First-principles data

We ran transition-state theory on r2SCAN+rVV10 (no better than guessing on published processes) on the initial uptake of bis(tert-butylimido)bis(dimethylamido)molybdenum after the inhibitor acetic acid (100 Pa; a layer with a one-molecule gap in each cell wherever it stays) on bare TiN(100) versus amorphous SiO2 with 4.1 OH per nm² (precursor at 10 Pa) (remark: this method missed its lab check on sticking probabilities; first steps on ideal surfaces, not a film's selectivity; one patch of a glass that a learned potential made; the limits are for a further step that takes 1 s or no time; the slab has a lower form; this approach missed its lab check on selectivity; uptake on SiO2 is rough; uptake on TiN(100) may be too low) and found that its lower bound on log₁₀(r_TiN(100)/r_SiO2) at 250 °C is -22.0 and its upper end of the estimated range of log10 of the TiN(100)-to-SiO2 uptake rate ratio at 250 °C is -20.9.